Calculated properties

DFT (r2SCAN) gives TiNiP (P-62m) a mean ε2 over 800–2500 nm (interband only, no Drude term) of 27. DFT (r2SCAN) gives orthorhombic CuCaSrGe₃ (Fmmm, orthorhombic) a mean ε2 over 800–2500 nm (interband only, no Drude term) of 14. DFT (r2SCAN) predicts that tetragonal Pd₃CaP (P4/nmm, tetragonal) has a mean ε2 over 800–2500 nm (interband only, no Drude term) of 26. DFT (r2SCAN) gives Sc2MgPd4Zn (R-3m) a mean ε2 over 800–2500 nm (interband only, no Drude term) of 13.